Calculated properties

Crystal	Space group	System	Method	Remark	Net moment [μB/atom]	expt.
BaCo₂As₂	I4/mmm, no. 139	-	PBE	-	0.08	-
Co (cobalt)	-	(0001) film, t ≈ 8 Å, outermost Co atoms replaced with Ni	PBE	-	1.18	-
Tc (technetium)	-	(0001) film, t ≈ 9 Å, outermost Tc atoms replaced with Fe	LDA	-	1.42	-
KCoMnAs₂(100) slab	I4̄m2, no. 119	7.6 Å thick	r2SCAN	doubtful	0.68	-
MnBiFeRuO6	R3	-	PBE	not the ground state	0.77	-
RhCo(112̄0) slab	R3̄m, no. 166	6.5 Å thick	PBEsol	-	1.30	-
Fe₂CoPd	P4/mmm, no. 123	-	PBEsol	-	1.89	-
Ni₂MnGa	-	(100) film, thickness ≈ 8 Å, indexed as {110} in the underlying tetragonal cell	PBEsol	-	1.04	-
L12 Pd3Fe	Pm-3m	-	LDA	-	1.07	saturation moment per atom 1 μB (Cu3Au type, approximate value)
PdNi	P-6m2	-	PBEsol	-	0.53	-
IrCo(001) slab	C2/m, no. 12	17.3 Å thick	RPBE	-	0.76	-
MnCo₂Pd(110) slab	P4mm, no. 99	5.8 Å thick	PBE	-	1.99	-
O1-cobalt dioxide	P3̄m1, no. 164	sheet, N = 3 layers	optB88-vdW	-	0.30	-
Fe₂Co₃Al(110) slab	P4/mmm, no. 123	4.0 Å thick	PBE	-	1.57	-
LaYCo4Au4As4	Pm	-	PBEsol	-	0.08	-
CoCu	P4/mmm, no. 123	-	revTPSS	-	0.90	-